First-principles data

MnFe5Ni6 (P4/mmm) was studied in DFT-HSE06, where its electronic DOS in a window of about ±0.4 eV centered on the Fermi energy equals 0.429 states/eV per atom, its spin polarisation near the Fermi level equals -52.60 % and its maximum site-projected spin moment equals 3.760 μB.

Within DFT-r2SCAN, a neutral Ni-on-Ru antisite in RuPt2NiAl4 (I4/mmm) (32-atom cell) is found to have an electronic DOS in a window of about ±0.4 eV centered on the Fermi energy of 0.365 states/eV per atom.

A neutral B interstitial in Sr4RuFe3O12 (P4/mmm) (40-atom cell) was studied in DFT-PBEsol, where its electronic DOS in a window of about ±0.4 eV centered on the Fermi energy equals 0.403 states/eV per atom, its spin polarisation near the Fermi level equals -13.42 % and its maximum site-projected spin moment equals 2.716 μB.

BaAu8Zn4 (C2/m) was studied in DFT-PBEsol, where its electronic DOS in a window of about ±0.4 eV centered on the Fermi energy equals 0.304 states/eV per atom.

Sr2Ca6IrPd (Fm-3m) was studied in DFT-PBEsol, where its electronic DOS in a window of about ±0.4 eV centered on the Fermi energy equals 0.724 states/eV per atom.

Within r²SCAN+rVV10, CaRhCoP2 (I-4m2) is found to have an electronic DOS in a window of about ±0.4 eV centered on the Fermi energy of 0.428 states/eV per atom, a spin polarisation near the Fermi level of 19.36 % and a maximum site-projected spin moment of 1.112 μB.

Within DFT (LDA), Ti2WCo (Cmmm) is found to have an electronic DOS in a window of about ±0.4 eV centered on the Fermi energy of 0.933 states/eV per atom and a maximum site-projected spin moment of 0.000 μB.

Within LDA+SOC, Pd2NiF8 (C2/m) (remark: not the ground state) is found to have an electronic DOS in a window of about ±0.4 eV centered on the Fermi energy of 0.533 states/eV per atom, a maximum site-projected spin moment of 1.520 μB and a largest absolute orbital contribution to an atom's magnetic moment of 0.139 μB.

Within DFT-r2SCAN, a Si atom occupying a Cu lattice site (Si_Cu) in L12 AuCu3 (1/24 substitution) is found to have an electronic DOS in a window of about ±0.4 eV centered on the Fermi energy of 0.284 states/eV per atom.

Within HSEsol, a neutral Al vacancy in CaCuZnAl (R3m) (32-atom cell) is found to have an electronic DOS in a window of about ±0.4 eV centered on the Fermi energy of 0.353 states/eV per atom.

A neutral Se vacancy (6-fold site) in a sheet of In3Se4 (28-atom cell) was studied in r²SCAN+SOC, where its electronic DOS in a window of about ±0.4 eV centered on the Fermi energy equals 0.141 states/eV per atom.

Within r²SCAN+SOC, Hf substituting for Zr in Zr2S (P63/mmc) (1 in 16) is found to have an electronic DOS in a window of about ±0.4 eV centered on the Fermi energy of 0.471 states/eV per atom.

Within HSE03, HfSi2 (C2/c) is found to have an electronic DOS in a window of about ±0.4 eV centered on the Fermi energy of 0.228 states/eV per atom.

Nb7V (I4/mmm) was studied in BEEF-vdW, where its electronic DOS in a window of about ±0.4 eV centered on the Fermi energy equals 1.508 states/eV per atom.

Within DFT-r2SCAN, a Li atom occupying a Mg lattice site (Li_Mg) (site 3 of 3) in Mg2Pt3Al (Cmmm) (1/12 substitution) is found to have an electronic DOS in a window of about ±0.4 eV centered on the Fermi energy of 0.205 states/eV per atom.

CuCo2Te4 (I41/amd) was studied in DFT-PBEsol, where its electronic DOS in a window of about ±0.4 eV centered on the Fermi energy equals 0.425 states/eV per atom.

Sb substituting for Mo (site 3 of 4) in TiMo7N8 (P-6m2) (14.3% Sb) was studied in r²SCAN+SOC, where its electronic DOS in a window of about ±0.4 eV centered on the Fermi energy equals 0.338 states/eV per atom.

TaW2S4Se2 (Cm) was studied in LAK, where its electronic DOS in a window of about ±0.4 eV centered on the Fermi energy equals 0.269 states/eV per atom.

A neutral Na vacancy (site 1 of 2) in NaPd3Si2 (Imm2) (36-atom cell) was studied in DFT-r2SCAN, where its electronic DOS in a window of about ±0.4 eV centered on the Fermi energy equals 0.231 states/eV per atom.

Sb substituting for Sn in SnGe11 (R3) (1 in 4) was studied in GFN1-xTB (tight binding), where its electronic DOS in a window of about ±0.4 eV centered on the Fermi energy equals 0.184 states/eV per atom.

InB3P2As2 (Amm2) was studied in DFT-r2SCAN (remark: doubtful: the average over energy may be far from the value at the Fermi level itself, and can even change the other way), where its electronic DOS in a window of about ±0.4 eV centered on the Fermi energy equals 0.038 states/eV per atom.

Zr2SnWS6Se2 (Cm) was studied in TASK, where its electronic DOS in a window of about ±0.4 eV centered on the Fermi energy equals 0.324 states/eV per atom.

Within DFT-r2SCAN, an Ag atom occupying a Pt lattice site (Ag_Pt) in 1T-platinum ditelluride (1/9 substitution) is found to have an electronic DOS in a window of about ±0.4 eV centered on the Fermi energy of 0.384 states/eV per atom.

PuOCl (plutonium oxychloride) (P4/nmm) was studied in DFT-PBEsol (remark: doubtful), where its electronic DOS in a window of about ±0.4 eV centered on the Fermi energy equals 1.873 states/eV per atom and its spin polarisation near the Fermi level equals 100 %.